Calculated properties

crystal; space group; theory; calculated onset above band gap [eV]; onset of direct absorption at 10 per μm [eV]; direct absorption at 589 nm [per μm]; efficiency of an ideal solar cell 0.5 μm thick by direct absorption [%]
Ba2Ag2SeSF2; P4mm, #99; r²SCAN shifted to the HSE06 gap; 0.04; 3.70; 0.00; 13.5
K2LaAcTe4; P2/m, #10; r²SCAN shifted to the HSE06 gap+SOC; 0.44; 2.75; 0.00; 10.4